DFT results

crystal & case & theory & remark & transition-state energy referenced to the vapor-phase reactant [eV] \\
\hline
reaction Mo(N(CH3)2)4* → Mo(CH3NCH2)(N(CH3)2)3* + H* on Si-terminated hexagonal MoSi2(10-11) & - & RPBE//rev-vdW-DF2 & the barrier may be too low, as DFT didn't follow the whole path & 1.05 \\
Si$_2$H$_6$* dissociation into SiH$_3$SiH$_2$* and H* on the Si-terminated C49-TiSi$_2$(021) surface (a < c < b) & - & RPBE//rev-vdW-DF2 & - & 0.51 \\
HCN* → CH* + N* on Ru(0001) at a CH precoverage of 9.8 nm⁻² & surface cell area 1.02 nm² & rev-vdW-DF2 & this method missed its lab check on clean surfaces' barriers; any barrier to entering the layer is left out & -0.61 \\
dissociation of adsorbed cyclo[CH$_2$CH$_2$CH$_2$CH$_2$CH$_2$CH$_2$] into cyclo[CH$_2$CH$_2$CH$_2$CH$_2$CH$_2$CH]* and H* on Ir(211) & - & RPBE//rev-vdW-DF2 & - & 0.64 \\
SiH$_4$* → SiH$_3$* + H* on Mo(110) precovered with 8.0 O/nm² & surface cell area 1.12 nm² & optB88-vdW//rev-vdW-DF2 & the same calculation in rev-vdW-DF2 missed its lab check on clean surfaces' barriers; the layer rearranges into a higher form than its reference, and a lower one may exist; the top lies below the separated reactants or products & -1.68 \\
the reaction Rh(acac)3* → Rh(CH3C(O)CHC(CH2)O)(acac)2* + H* on Rh(111) precovered with 3.8 CO per nm² & 1.57 nm² cell, acac: acetylacetonate & r²SCAN+rVV10//rev-vdW-DF2 & the same calculation in rev-vdW-DF2 missed its lab check on clean surfaces' barriers; the barrier may be too high, as the path starts above the reactants' lowest state; any barrier to entering the layer is left out; the slab's lower magnetic state isn't used & -3.47 \\
transfer of one I atom from adsorbed SiI$_3$N(C(CH$_3$)(NCH(CH$_3$)$_2$))(CH(CH$_3$)$_2$) to the Ni-terminated δ-Ni$_2$Si(100) surface (cell axes b < a < c) to leave adsorbed SiI$_2$N(C(CH$_3$)(NCH(CH$_3$)$_2$))(CH(CH$_3$)$_2$) & - & optB88-vdW//rev-vdW-DF2 & the same calculation in rev-vdW-DF2 missed its lab check; further bonds break past the saddle & -1.99 \\
the reaction Al(CH3CH(CH2)CH3)2(acac)* → Al(CH3CH(CH2)CH3)(acac)* + CH3CH(CH2)CH3* on Al/Sc-terminated Al3Sc(111) & acac: acetylacetonate & RPBE//rev-vdW-DF2 & - & 2.20 \\